Simulation summary

Crystal & Symmetry & System & Functional & Volume [Å³ per atom] \\
\hline
Y4P3Bi & Pm-3m, cubic & at p = 1 GPa & LDA & 23.3 \\
HgBiAsSe & R3m & - & PET-OMAD-S (machine-learned potential) & 31.9 \\
ZrMo2SiC4 & P3m1 & +0.5% biaxial strain in the (11-20) plane & PET-OMAD-S (machine-learned potential) & 12.8 \\
C2H6Zn & P2_1/c, monoclinic & at p = 8 GPa & r2SCAN+D4 & 6.9 \\